Calculated properties

| crystal | case | theory | remark | harmonic wavenumber [cm-1] |
|---|---|---|---|---|
| α-cristobalite SiO$_2$(101) with a single-silanol density of 4.9 nm⁻² | band of the O-H stretch of OH bonded to Hf and Ti (one mode per cell) at the reacting site after the step Hf-O-H* + TiCl4 → Hf-O-TiCl3* + HCl (earlier: HfCl4 binds at O-H and loses Cl as HCl, then H2O replaces the grafted group's Cl with OH, releasing HCl (three times)), 1.6 nm² cell | PBEsol | such values missed their lab check in r2SCAN+rVV10; the product may have lower forms | 3671 |